Calculations on the band of the rock of CH3 bonded to N (mixed with the antisymmetric N-C stretch of CH3 bonded to N; the 3rd highest in wavenumber of 3 such; 6 modes per cell) at the reacting site after the step Ge-O-H* + Hf(NMe2)4 → Ge-O-Hf(NMe2)3* + HNMe2 (earlier: GeCl4 binds at O-H and loses Cl as HCl, then H2O replaces the grafted group's Cl with OH, releasing HCl (three times)) on α-cristobalite SiO$_{2}$(101) slab bearing 4.9 single silanols (≡Si-OH) per square nanometer of surface (lateral cell size 1.6 nm²) with DFT (PBEsol) (remark: not checked against measurements; the product may have lower forms; rough, from few k-points) yield an IR intensity per cell summed over both in-plane directions of 30 km/mol.
Calculations on the band of the antisymmetric Ge-H stretch of GeH3 bonded to Ge (2 modes per cell) at the reacting site after the step GeH4(g) → GeH3* + H* (at two bonded surface atoms (bare Ge and bare Ge)) on Si(110) with adsorbed H covering the rest of the surface (lateral cell size 1.3 nm²) with rev-vdW-DF2 (remark: not checked against measurements; the product may have lower forms) yield an out-of-plane IR intensity per cell of 0.2 km/mol.
Calculations on the band of the rock of NH2 bonded to two Si (one mode per cell) at the reacting site after the step N-H* + MoF6 → N-MoF5* + HF on β-Si3N4(0001) with 6.0 NH2 and 6.0 NH per nm² (1.5 nm² cell) with r2SCAN+rVV10 (remark: not checked against measurements; other bonds also changed, which the equation doesn't show; the product may have lower forms) yield an out-of-plane IR intensity per cell of 2.6 km/mol.
Calculations on the band of the skeletal bend at C bonded to C and three F (mixed with the antisymmetric C-F stretch of CF bonded to C and two F; skeletal bend at C bonded to C and two O; the 2nd highest in wavenumber of 4 such; one mode per cell) at the reacting site after the step OH* + CF3COOH → O2CCF3* + H2O on hydroxylated monoclinic HfO2(-111), with 2.3 terminal OH and 2.3 bridging OH per nm² (1.3 nm² cell) with r2SCAN+rVV10 (remark: not checked against measurements; the product may have lower forms) yield an out-of-plane IR intensity per cell of 0.5 km/mol.
Calculations on the band of the skeletal bend at N bonded to two C and two Ga (mixed with the skeletal bend at Ga bonded to four N; the lower in wavenumber of 2 such; one mode per cell) at the reacting site after the step Hf(NMe2)4 → Hf(NMe2)3* + NMe2* on adsorbate-free GaN(10-10) (lateral cell size 1.0 nm²) with rev-vdW-DF2 (remark: not checked against measurements; the product may have lower forms) yield an out-of-plane IR intensity per cell of 0.0 km/mol.
Calculations on the band of the antisymmetric W-F stretch of F bonded to W (mixed with the Ga-O stretch of OH bonded to Ga and In; 2 modes per cell) at the reacting site after the step O-H* + O-WF5* → (O)2WF4* + HF (earlier: WF6 binds at O-H and loses F as HF) on amorphous InGaZnO$_{4}$ slab bearing 6.9 OH per square nanometer of surface (lateral cell size 1.2 nm²) with DFT (PBEsol) (remark: not checked against measurements; one small patch, and a learned potential made the glass; the product may have lower forms; rough, from few k-points) yield an IR intensity per cell summed over both in-plane directions of 440 km/mol.